- rhombohedral GaAlO3 in R3m, freestanding sheet, layer number N = 1: rev-vdW-DF2 mean distance to the nearest neighbour 1.831 Å, height between the outermost atoms 4.433 Å, lattice constant a 2.990 Å
- Ti2SiGe in C2/m, (100) surface, 6.5 Å film: GGA-PBEsol work function 3.7 eV
- K3NaTe2O8 in P-3m1: r2SCAN+rVV10 volume 17 Å³/atom
- C54 titanium disilicide(001) slab in Fddd, d_slab = 8.5 Å: GGA-PBE density of states within about 0.2 eV of the Fermi level 0.741 states/eV per atom
- tetragonal ordered Ta0.5Nb0.5C in P4/mmm: r2SCAN+SOC volume 11 Å³/atom
- Ag in Fm-3m, (001) surface, 8.2 Å film: EAM (force field) surface energy 0.7 J/m2; vs experimental value: Ag (Fm-3m): mean surface energy 1.14 J/m² (crystal-vapour)
- Si5C3 in P1, neutral C-on-Si antisite (next to 3 C), 32-atom cell, C-rich: DFT-LDA (remark: doubtful: it includes the strain energy of another functional's geometry) formation energy 2.9 eV
- rhombohedral ordered KCl0.5Br0.5 in R-3m, Se(Cl) defect, dopant: Se, 14.3%: r2SCANh calculated widest gap near the Fermi level 3.424 eV, calculated gap between filled and empty levels 1.600 eV, net spin moment of the cell 1 μB, largest spin moment on one atom 0.517 μB
- trigonal TiPtS2Se2 in P-3m1: rev-vdW-DF2 lattice constant a 3.585 Å, lattice constant c 10.96 Å
- monoclinic ZrTi3Si3Ge in Pm, V(Ti)^{0} defect (site 1 of 3), 32-atom cell, μi = μi(pure element): r²SCAN (remark: doubtful: it includes the strain energy of another functional's geometry) formation energy 3.2 eV
- rhombohedral InAlAsSb(11-20) slab in R3m, d_slab = 7.8 Å: r2SCAN+D4 calculated band gap 0.0 eV
- Sr2NbTiO6 in P4/mmm, neutral Sr vacancy, 30-atom cell: GGA-PBEsol density of states within about 0.4 eV of the Fermi level 0.126 states/eV per atom
- tetragonal rutile vanadium(IV) oxide(100) slab, d_slab = 6.8 Å: GGA-PBE density of states within about 0.2 eV of the Fermi level 0.382 states/eV per atom, spin polarisation near the Fermi level 96.54 %, largest spin moment on one atom 1.458 μB
- CsCl-type CoSi in Pm-3m, Ir substituting for Co, 1 in 16: rSCAN (remark: doubtful: it includes the strain energy of another functional's geometry) substitution energy 0.4 eV
- hexagonal SrAgAs(11-20) slab in P63/mmc, d_slab = 4.4 Å: GGA-PBE electron affinity 3.1 eV
- tetragonal Be2GeSiAs4 in I-4, Si(Be)^{0} defect (site 2 of 2), 40-atom cell, μi = μi(pure element): SCAN (remark: doubtful: it includes the strain energy of another functional's geometry) formation energy 2.8 eV
- rhombohedral RuRh(11-20) slab in R-3m, d_slab = 5.3 Å: revPBE (remark: doubtful: it includes the strain energy of another functional's geometry) surface energy 2.5 J/m2
- trigonal SrAl2Si2 in P-3m1, Zn(Al) defect, substitution level 1/12: GGA-PBEsol lattice constant a 4.166 Å, lattice constant c 7.363 Å, mean distance from the doped site to its 4 nearest neighbours 2.537 Å, change in volume per atom -0.101 %
- rhombohedral ZrNbC2 in R-3m: GGA-PBE formation energy -0.8 eV/atom
- LaFe2P2, thin (101)-oriented layer, thickness t ≈ 7 Å (ordered-cell indices), N substitution at the outermost P sites: GGA-PBEsol work function 3.5 eV
- cubic Mg3Ru2 in P4132: GGA-PBEsol (remark: doubtful: it includes the strain energy of another functional's geometry) formation energy -0.1 eV/atom
- orthorhombic YInAl2O6 in Imm2: SevenNet-l3i5+D3(BJ) (machine-learned potential) formation energy -2.8 eV/atom
- aluminium, Sn(Al) defect, substitution level 1/27: AM05 density of states within about 0.4 eV of the Fermi level 0.449 states/eV per atom
- Al2In2BP5 in Cm, (010) surface, 7.7 Å film: PET-OMat-S (machine-learned potential) surface energy 0.6 J/m2